Computed values

Q: What does r²SCAN give for F6GaRu (#148) (T = 300 K)?
A: The cubic forces at classical thermal displacements percent of harmonic is 18, the four phonon percent of heat carrying phonons scattering is 7 and the tunnelling percent of conductivity is 3.

Q: What does r²SCAN give for BaP10 (#36) (T = 600 K)?
A: The cubic forces at classical thermal displacements percent of harmonic is 22, the four phonon percent of heat carrying phonons scattering is 19 and the tunnelling percent of conductivity is 16.